compound; space group; system; theory; remark; energy of substitution [eV]
SC16 GaAs; -; Se_As defect, 1 of 16 replaced; LDA; doubtful: it includes the strain energy of another functional's geometry; 0.00
NaBH3; #2; K_Na defect, 1 of 12 replaced; r²SCAN; -; -0.12
pyrite-type GeN2; -; C_Ge defect, 1 of 16 replaced; r²SCAN+D3(BJ); -; 5.88
Sn5Ge7; #115; P_Ge defect (site 4 of 4), 1 of 14 replaced; PBEsol; -; 0.29
TiGa2F8; #12; Ge_Ga defect, 1 of 6 replaced; PET-OMat-S (machine-learned potential); -; 1.15
SrZn2P2; #139; Al_Zn defect, 1 of 10 replaced; MACE-MPA-0+D3(BJ) (machine-learned potential); -; -0.15
MoOBr4; #79; F_O defect, 1 of 5 replaced; r²SCAN; doubtful: it includes the strain energy of another functional's geometry; -0.55
AgCuTl2Cl6; #139; Ge_Tl defect, 1 of 8 replaced; rMS-RPBEl; doubtful: it includes the strain energy of another functional's geometry; 1.09
In3Ga5Te4Se4; #6; I_Se defect (site 4 of 4), 1 of 8 replaced; r²SCAN+D3(BJ)-ATM; doubtful; 1.18
La2Zr2GeO9; C2/m; N substituting for O (site 3 of 7), 1 in 18; r²SCAN; -; 4.96
LiCa3SbO6; #167; Ge_Sb defect, 1 of 4 replaced; PBEsol; -; 0.96
HfCuSn; #157; Au_Cu defect, 1 of 9 replaced; PBEsol; -; -0.09
CsCl-type RuSi; -; Sb_Si defect, 1 of 16 replaced; r²SCAN+SOC; doubtful; 2.92
FeB-type TiSi; -; Ag_Ti defect, 1 of 16 replaced; SevenNet-0 (machine-learned potential); -; 2.89
BaCrS2; #129; Cu_Cr defect, 1 of 8 replaced; MACE-MPA-0 (machine-learned potential); -; -0.11
TiZr2TaSe8; #12; Te_Se defect (site 1 of 4), 1 of 16 replaced; HSE06+D3(BJ); -; 0.63
In3GaTeSe3; #8; Br_Te defect (next to 3 In), 1 of 6 replaced; LDA; doubtful: it includes the strain energy of another functional's geometry; -0.38
Mg2La; #194; Cd_Mg defect (site 1 of 2), 1 of 24 replaced; PBEsol; -; -0.49
CrB4; Immm; O substituting for B, 1 in 24; PBEsol; -; 1.63
Ba2Pt3PdGa4; #21; Ge_Ga defect (site 3 of 3), 1 of 12 replaced; optB88-vdW; doubtful: it includes the strain energy of another functional's geometry; 0.26
Ti2Pt2Se7Te; Pm; Mo substituting for Pt (next to 5 Se and 1 Te), 1 in 4; r²SCAN; doubtful: it includes the strain energy of another functional's geometry; 0.58
Gd2Ti2O7; #227; Zr_Gd defect, 1 of 8 replaced; SevenNet-l3i5 (machine-learned potential); -; 0.98
Sr6TaO8; #225; Na_Sr defect, 1 of 12 replaced; r²SCAN; -; 0.07
BaMg2Au; R3m; Pd substituting for Au, 1 in 8; TM; doubtful: it includes the strain energy of another functional's geometry; 0.06
Al5PAsSb3; #160; Ge_Al defect (next to 3 P and 1 Sb), 1 of 20 replaced; BLYP; doubtful: it includes the strain energy of another functional's geometry; 1.69
YRh3Cu2; #191; La_Y defect, 1 of 6 replaced; PBEsol; -; -0.10
La4Zr3O12; #148; Cl_O defect (4-fold site), 1 of 24 replaced; r²SCAN+D3(BJ)-ATM; doubtful: it includes the strain energy of another functional's geometry; 3.86
W4STe7; Cm; Bi substituting for Te (site 2 of 7), 1 in 14; r²SCAN; doubtful: it includes the strain energy of another functional's geometry; 1.55
La2PdCu3As4; P-4m2; Ba substituting for La, 1 in 8; HSE06; -; 1.10
SrPt2GaAl; #119; Cu_Pt defect, 1 of 10 replaced; r²SCAN; -; 1.82
HfS3; #11; Nb_Hf defect, 1 of 12 replaced; HSE06+D3(BJ); doubtful: it includes the strain energy of another functional's geometry; 2.35
Gd3YO6; #148; Lu_Y defect (site 2 of 2), 1 of 4 replaced; HSE06; doubtful: it includes the strain energy of another functional's geometry; 0.10